Simulation summary

PBEsol on HSE06 geometries run on cubic BN, S-vacancy pair (SN–VB), charge -1, spin 1/2, about C3v symmetry, nucleus: B with 4 N at 1.51 to 1.60 Å, 3.52 Å from the atom with the most spin, mean of 3 alike finished: isotropic ¹¹B hyperfine coupling constant = 0.99 MHz, b(¹¹B) (A∥ = a + 2b) = 1.41 MHz, ¹¹B quadrupolar coupling constant CQ = -0.75 MHz, net unpaired spin inside the atomic Voronoi polyhedron = 0.009 electrons